Calculated properties

Compound	Symmetry	Case	Method	Remark	Result
CdGa2Se2Te2	P1, no. 1	neutral V_Ga center (site 2 of 2), 35-site supercell	r2SCAN+D3(BJ)	-	net spin magnetisation per cell 1 μ_B; highest spin moment of any atom 0.316 μ_B
MgHgO2	R-3m	Bi substituting for Hg, 1 in 13	r2SCAN meta-GGA	-	net spin magnetisation per cell 1 μ_B; highest spin moment of any atom 0.090 μ_B
Rb2Ag2HfS4 (rubidium silver hafnium sulfide)	C222, no. 21	Nb_Hf center, 1-in-4 replacement	optB88-vdW	doubtful: the moment doesn't fit the electron count, so bands are partly filled on this k-mesh	net spin magnetisation per cell 0.784 μ_B; highest spin moment of any atom 0.530 μ_B
Na2SrSnI6 (sodium strontium tin iodide)	R3, no. 146	Hg_Na center (site 2 of 2), 1-in-6 replacement	DFT (PBEsol)	doubtful: the moment doesn't fit the electron count, so bands are partly filled on this k-mesh	net spin magnetisation per cell 0.777 μ_B; highest spin moment of any atom 0.283 μ_B
Cs3HSe2O8 phase III	-	P_O center (site 2 of 3), 3.12% P-doped	DFT (PBEsol)	-	net spin magnetisation per cell 1 μ_B; highest spin moment of any atom 0.140 μ_B
MnAt2	C2/m, no. 12	neutral Cu_i center, 36-site supercell	DFT (PBEsol)	doubtful	net spin magnetisation per cell 0.004 μ_B; highest spin moment of any atom 4.714 μ_B
InAl3PSb3	Pmm2, no. 25	neutral V_Sb center (site 2 of 3), 32-site supercell	r2SCAN meta-GGA	-	net spin magnetisation per cell 1 μ_B; highest spin moment of any atom 0.055 μ_B
YGaSe2	R-3m	neutral Se-on-Ga antisite, 28-atom cell	vdW-DF-cx	-	net spin magnetisation per cell 2.999 μ_B; highest spin moment of any atom 1.740 μ_B
Sc3InS6 (scandium indium sulfide)	R3, no. 146	As_S center (site 2 of 2), 1-in-24 replacement	DFT-LDA	-	net spin magnetisation per cell 1 μ_B; highest spin moment of any atom 0.639 μ_B
B1 magnesium selenide	-	P_Mg center, 1-in-16 replacement	r2SCAN meta-GGA	-	net spin magnetisation per cell 0.999 μ_B; highest spin moment of any atom 0.347 μ_B
MgMnBi2S4Cl2	C2/m	neutral H interstitial, 30-atom cell	r2SCAN+rVV10	not the ground state	net spin magnetisation per cell 14 μ_B; highest spin moment of any atom 4.465 μ_B
Na3TeH	P63/mmc	Sb substituting for Te, 1 in 6	PBEsol+D3(BJ)	-	net spin magnetisation per cell 1 μ_B; highest spin moment of any atom 0.540 μ_B
Cd4MnS5 (cadmium manganese sulfide)	I-4, no. 82	I_S center (next to 3 Cd and 1 Mn), 1-in-15 replacement	DFT-LDA	doubtful: the moment doesn't fit the electron count, so bands are partly filled on this k-mesh	net spin magnetisation per cell 14.81 μ_B; highest spin moment of any atom 4.601 μ_B
NiMn2O4	Imma	neutral Ni vacancy, 28-atom cell	BLYP	doubtful	net spin magnetisation per cell 0.267 μ_B; highest spin moment of any atom 4.023 μ_B
CdCrF6 (cadmium chromium fluoride)	R-3, no. 148	neutral H_i center, 32-site supercell	TASK	-	net spin magnetisation per cell 9 μ_B; highest spin moment of any atom 2.498 μ_B
InYAl2N4 (indium yttrium aluminum nitride)	P3m1, no. 156	neutral In_i center, biaxial ε∥ = +3%, (0001) plane in the ordered lattice's basis, cell size 32 atoms	r2SCAN meta-GGA	doubtful: the moment doesn't fit the electron count, so bands are partly filled on this k-mesh	net spin magnetisation per cell 0.778 μ_B; highest spin moment of any atom 0.084 μ_B
CdZn2Te3	Cmc21	Bi substituting for Te (next to 1 Cd and 3 Zn), 1 in 18	r2SCAN+D3(BJ)	doubtful	net spin magnetisation per cell 0.500 μ_B; highest spin moment of any atom 0.100 μ_B
W3MoS5Te3	P3m1, no. 156	Sc_W center (site 1 of 3), 1-in-9 replacement	LAK	doubtful: the moment doesn't fit the electron count, so bands are partly filled on this k-mesh	net spin magnetisation per cell 1.726 μ_B; highest spin moment of any atom 0.496 μ_B
Ba2Lu2O5	Ima2	neutral Li interstitial, 36-atom cell	r2SCAN meta-GGA	doubtful	net spin magnetisation per cell 1 μ_B
Hf2SnGeO8	Pmmm, no. 47	neutral V_Hf center (site 2 of 3), 24-site supercell	TPSS	-	net spin magnetisation per cell 3.95 μ_B; highest spin moment of any atom 0.502 μ_B
WMoSSe3	Pmm2, no. 25	neutral Mo_Se center (site 2 of 3), 48-site supercell	rVV10	-	net spin magnetisation per cell 2 μ_B; highest spin moment of any atom 1.591 μ_B
thortveitite-type indium germanate	C2/m, no. 12	Pt_In center, 1-in-6 replacement	r2SCAN meta-GGA	-	net spin magnetisation per cell 1 μ_B; highest spin moment of any atom 0.562 μ_B
W4Se3Te5	P3m1, no. 156	As_Te center (site 3 of 5), 1-in-15 replacement	rVV10	doubtful	net spin magnetisation per cell 0.263 μ_B; highest spin moment of any atom 0.051 μ_B
GaAl5As4Sb2	P3m1, no. 156	neutral V_As center (site 3 of 4), 48-site supercell	DFT (PBEsol)	doubtful	net spin magnetisation per cell 0.333 μ_B; highest spin moment of any atom 0.029 μ_B